Computed values

Al₄PtCo₃ (R3) by hybrid DFT (HSE06) -> DOS near E_F (about ±0.4 eV) 0.169 states/eV per atom, spin polarization near the Fermi level 25.03 %, largest atomic spin magnetic moment 1.785 Bohr magnetons
Mn₃NbHf₂ (P4/mmm) by DFT (PBEsol) -> DOS near E_F (about ±0.4 eV) 1.042 states/eV per atom, spin polarization near the Fermi level -9.48 %, largest atomic spin magnetic moment 0.317 Bohr magnetons
CoTi₂ (I4/mcm), V_Co[0] center, supercell of 24 atoms by hybrid DFT (HSE06) -> DOS near E_F (about ±0.4 eV) 0.838 states/eV per atom
La₆GeBi₂Te₃ (C2/m), Ge_Bi[0] center, supercell of 36 atoms by hybrid DFT (HSE06) -> DOS near E_F (about ±0.4 eV) 0.295 states/eV per atom
Ni₂Ti₂HfSi₃ (Pm), Hf_Ni[0] center (3-fold site), supercell of 32 atoms by DFT (r2SCAN) -> DOS near E_F (about ±0.4 eV) 0.670 states/eV per atom
A15 Mo₃Si, Ni_Si center, substituted fraction x = 1/8 by vdW-DF-cx -> DOS near E_F (about ±0.4 eV) 0.501 states/eV per atom
ZnAuLaAs₂ (P3m1), Cd_Zn center, substituted fraction x = 1/9 by DFT (r2SCAN) -> DOS near E_F (about ±0.4 eV) 0.079 states/eV per atom
ZrHfCa₂Sb₄ (P2/m), Bi_Sb center (next to 3 Ca, 1 Hf and 2 Zr), substituted fraction x = 1/16 by optB88-vdW -> DOS near E_F (about ±0.4 eV) 0.258 states/eV per atom
FeIr7 (I4/mmm) by TM -> DOS near E_F (about ±0.4 eV) 0.915 states/eV per atom, largest atomic spin magnetic moment 2.914 Bohr magnetons
Sn₄Ge₃ (P1), V_Ge[0] center (site 5 of 6), supercell of 28 atoms by DFT-LDA -> DOS near E_F (about ±0.4 eV) 0.286 states/eV per atom
Co2GaGe2 (P-3m1), neutral Co vacancy, 30-atom cell by DFT (PBEsol) -> DOS near E_F (about ±0.4 eV) 0.394 states/eV per atom
Cu6AlGe (P4/mmm) by DFT-LDA -> DOS near E_F (about ±0.4 eV) 0.296 states/eV per atom